Computed values

AlN(0001) surface with three F atoms per four surface Al atoms, surface Al atom (bonded to F and 3 N; 1.7 Å below the adsorbate-free surface's top heavy atom) beside intact adsorbed HNMe2, coverage = 1.00/nm2 / r2SCAN ΔSCF on r2SCAN+rVV10 geometries (remark: its lab check passed, but had no case like this; the slab has an unscreened polarization field; a bond of the surface opens) / final-state (screening) part of the Al 2p3/2 shift (relative to the substrate's own line): 0.41 eV